{"compound": "gaseous HfEt(NMe2)2", "system": "name: bis(dimethylamido)(ethyl)hafnium", "method": "G0W0@ωB97X-D3(BJ)//ωB97X-D3(BJ)", "remark": "not checked against measurements", "binding energy of occupied level 1 (counted from the highest, with levels of like energy grouped) [eV]": 5.8, "binding energy of occupied level 2 (counted from the highest, with levels of like energy grouped) [eV]": 8.3, "binding energy of occupied level 3 (counted from the highest, with levels of like energy grouped) [eV]": 8.6, "binding energy of occupied level 4 (counted from the highest, with levels of like energy grouped) [eV]": 8.8, "binding energy of occupied level 5 (counted from the highest, with levels of like energy grouped) [eV]": 11.0, "binding energy of occupied level 6 (counted from the highest, with levels of like energy grouped) [eV]": 11.4}
{"compound": "gaseous SbH2(NHtBu)", "system": "name: (tert-butylamido)dihydridoantimony", "method": "G0W0@ωB97X-D3(BJ)//ωB97X-D3(BJ)", "binding energy of occupied level 1 (counted from the highest, with levels of like energy grouped) [eV]": 8.8}
{"compound": "gaseous MePO3H2", "system": "name: methylphosphonic acid", "method": "G0W0@ωB97X-D3(BJ)//ωB97X-D3(BJ)", "binding energy of occupied level 1 (counted from the highest, with levels of like energy grouped) [eV]": 11.3, "binding energy of occupied level 2 (counted from the highest, with levels of like energy grouped) [eV]": 12.9, "binding energy of occupied level 3 (counted from the highest, with levels of like energy grouped) [eV]": 13.2, "binding energy of occupied level 4 (counted from the highest, with levels of like energy grouped) [eV]": 13.5, "binding energy of occupied level 5 (counted from the highest, with levels of like energy grouped) [eV]": 15.1, "binding energy of occupied level 6 (counted from the highest, with levels of like energy grouped) [eV]": 15.1}
{"compound": "gaseous ZrCl4(OH2)", "system": "name: aquatetrachlorozirconium", "method": "G0W0@ωB97X-D3(BJ)//ωB97X-D3(BJ)", "remark": "not checked against measurements", "binding energy of occupied level 1 (counted from the highest, with levels of like energy grouped) [eV]": 11.5, "binding energy of occupied level 2 (counted from the highest, with levels of like energy grouped) [eV]": 11.8, "binding energy of occupied level 3 (counted from the highest, with levels of like energy grouped) [eV]": 12.0, "binding energy of occupied level 4 (counted from the highest, with levels of like energy grouped) [eV]": 12.3, "binding energy of occupied level 5 (counted from the highest, with levels of like energy grouped) [eV]": 12.7, "binding energy of occupied level 6 (counted from the highest, with levels of like energy grouped) [eV]": 13.0}
{"compound": "gaseous GeH2(NH2)", "system": "name: amidodihydridogermanium", "method": "G0W0@ωB97X-D3(BJ)//ωB97X-D3(BJ)", "remark": "not checked against measurements", "binding energy of occupied level 1 (counted from the highest, with levels of like energy grouped) [eV]": 7.9, "binding energy of occupied level 2 (counted from the highest, with levels of like energy grouped) [eV]": 10.3, "binding energy of occupied level 3 (counted from the highest, with levels of like energy grouped) [eV]": 11.3, "binding energy of occupied level 4 (counted from the highest, with levels of like energy grouped) [eV]": 12.0, "binding energy of occupied level 5 (counted from the highest, with levels of like energy grouped) [eV]": 12.4, "binding energy of occupied level 6 (counted from the highest, with levels of like energy grouped) [eV]": 13.1}
{"compound": "gaseous B(OH)2", "system": "name: dihydroxoboron", "method": "G0W0@ωB97X-D3(BJ)//ωB97X-D3(BJ)", "remark": "not checked against measurements", "binding energy of occupied level 1 (counted from the highest, with levels of like energy grouped) [eV]": 8.6, "binding energy of occupied level 2 (counted from the highest, with levels of like energy grouped) [eV]": 12.8, "binding energy of occupied level 3 (counted from the highest, with levels of like energy grouped) [eV]": 14.5, "binding energy of occupied level 4 (counted from the highest, with levels of like energy grouped) [eV]": 14.6, "binding energy of occupied level 5 (counted from the highest, with levels of like energy grouped) [eV]": 15.0, "binding energy of occupied level 6 (counted from the highest, with levels of like energy grouped) [eV]": 15.8}
{"compound": "gaseous Mo(tBu)Cl5", "system": "name: (tert-butyl)pentachloromolybdenum", "method": "G0W0@ωB97X-D3(BJ)//ωB97X-D3(BJ)", "remark": "not checked against measurements", "binding energy of occupied level 1 (counted from the highest, with levels of like energy grouped) [eV]": 9.5, "binding energy of occupied level 2 (counted from the highest, with levels of like energy grouped) [eV]": 10.2, "binding energy of occupied level 3 (counted from the highest, with levels of like energy grouped) [eV]": 10.4, "binding energy of occupied level 4 (counted from the highest, with levels of like energy grouped) [eV]": 10.8, "binding energy of occupied level 5 (counted from the highest, with levels of like energy grouped) [eV]": 11.1, "binding energy of occupied level 6 (counted from the highest, with levels of like energy grouped) [eV]": 11.8}
{"compound": "gaseous CF3CHO", "system": "name: trifluoroacetaldehyde", "method": "G0W0@ωB97X-D3(BJ)//ωB97X-D3(BJ)", "binding energy of occupied level 1 (counted from the highest, with levels of like energy grouped) [eV]": 11.8, "binding energy of occupied level 2 (counted from the highest, with levels of like energy grouped) [eV]": 15.4, "binding energy of occupied level 3 (counted from the highest, with levels of like energy grouped) [eV]": 15.9, "binding energy of occupied level 4 (counted from the highest, with levels of like energy grouped) [eV]": 15.9, "binding energy of occupied level 5 (counted from the highest, with levels of like energy grouped) [eV]": 16.5, "binding energy of occupied level 6 (counted from the highest, with levels of like energy grouped) [eV]": 17.5}